Within DFT (r2SCAN), IrPS [Pmn2_1, No. 31] is found to have a calculated density of 9.04 g/cc, an energy above the convex hull of competing phases of 36 meV/atom and an atomisation energy per atom of 5.34 eV/atom. Experiment gives IrPS (pyrite type) a density of 9.4 g/cm³ (298 K, X-ray density). Within DFT (r2SCAN), Pb2GaNbO6 [Amm2, No. 38] (NM calculation) is found to have a calculated density of 8.68 g/cc and an atomisation energy per atom of 5.25 eV/atom. Within r2SCAN+rVV10, K4GeSe4 [Pnma, No. 62] is found to have a magnetization M of 0.00 Bohr magnetons per atom. Within PBEsol, quasi-harmonic to first order, ScTcB2 [Pnma, No. 62] is found to have an average Grüneisen parameter at 300 K (PBEsol) of 1.37, an α_V B_T (300 K, PBEsol) of 3.72 MPa/K, an a-axis thermal expansion coefficient at 300 K (PBEsol) of 6.1 ppm/K, an axial thermal expansivity in the b direction at 300 K from DFT-PBEsol of 6.3 ppm/K and a PBEsol linear thermal expansion coefficient along the c axis at 300 K of 5.0 ppm/K.